Computed values

3C-SiC in No. 216, V_Si-mediated Sb_Si diffusion, q = +1, unpaired electrons: 2 by r2SCAN -> migration barrier (in all three dimensions) 5.91 eV, top of the highest hop in which the guest moves 4.97 eV
zinc-blende InP, interstitial copper diffusion, q = +1 by r2SCAN -> migration barrier (in all three dimensions) 0.75 eV
LaAlO3, Al migration by the vacancy mechanism, rhombohedral, charge -3 by RPA+ on r²SCAN's orbitals (remark: In 80 sites r2SCAN's value is 7.30 eV, so it may not be converged with the cell's size; not checked against measurements) -> migration barrier (one hop, over the shortest distance, 3.79 Å) 8.12 eV
rock-salt MgO, interstitial silver diffusion, q = +1 by r2SCAN (remark: this method missed its lab check) -> migration barrier (in all three dimensions) 0.09 eV
Si3N4 in P63/m, Mg migration by the interstitial mechanism, β-phase, charge +2 by HSE06 -> migration barrier (along [0 0 1]) 0.10 eV
anatase TiO2 in No. 141, V_Ti-mediated Sr_Ti diffusion, q = -6 by r2SCAN (remark: The guest and the vacancy have formal charges of one sign, so they may repel, and be kept together only by the definition) -> migration barrier (along [1 0 0]) 1.98 eV, upper bound on the migration barrier (in all three dimensions) 2.11 eV
wurtzite GaN in No. 186, interstitial tungsten diffusion, q = +3, unpaired electrons: 1 by HSE06 -> migration barrier (within the (0 0 1) plane) 1.44 eV
rutile GeO2 in No. 136, V_Ge-mediated Sn_Ge diffusion, q = -4 by r2SCAN -> migration barrier (along [0 0 1]) 2.92 eV, top of the highest hop in which the guest moves 2.92 eV, upper bound on the migration barrier (in all three dimensions) 3.05 eV